DFT results

With r2SCANh, we obtain for RuO2 (Pa-3) a spin moment per Ru atom of 1.02 μB.